First-principles data

According to HSE06, WMoIrCo [Pmmm, #47] (remark: doubtful: a missing or small moment may come from starting with too little spin, or none) has a frequency of the lowest Γ-point optical mode (negative values denote imaginary frequencies) of 122.6 1/cm.

According to PET-MAD-S 1.6+D3(BJ) (machine-learned potential), NO2 [Im-3, #204] has a frequency of the lowest Γ-point optical mode (negative values denote imaginary frequencies) of 49.63 1/cm.

At the r2SCAN level, La2Cu [P-3m1, #164] shows a frequency of the lowest Γ-point optical mode (negative values denote imaginary frequencies) of 43.23 1/cm.

At the PET-OMat-S (machine-learned potential) level, AgAl4 [R-3m] shows a frequency of the lowest Γ-point optical mode (negative values denote imaginary frequencies) of 68.92 1/cm.